1. bare TiN(100) slab, MoOCl4 adsorbed on a full inhibitor layer of bis(dimethylamino)dimethylsilane (bound by SiMe2(NMe2)2 → SiC4H12N* + C2H6N*; 1.1 per nm²), less one molecule per cell,, 1.78 nm² surface unit cell: transition-state theory on r2SCAN+rVV10 (remark: not checked against measurements; its electronic state is in doubt; with estimated vibrations) Arrhenius activation energy of molecular desorption at 400 °C 6.51 eV, log10 of the frequency factor for molecular desorption in s⁻¹ at 400 °C 18.9, log10(k_des/s⁻¹) for molecular desorption at 250 °C -43.9, log10(k_des/s⁻¹) for molecular desorption at 400 °C -29.9, log10(k_des/s⁻¹) for molecular desorption at 550 °C -21.0